Computed values

With DFT (r2SCAN), we obtain for Ca₂AgZn [P4/mmm, #123] a real permittivity ε′ at 633 nm of -3.2 and an imaginary part of the dielectric function at 633 nm of 5.5.

Calculations on SrCaCu₁₀ [Pmmm, #47] with DFT (r2SCAN) yield a real permittivity ε′ at 633 nm of -8.4 and an imaginary part of the dielectric function at 633 nm of 9.5.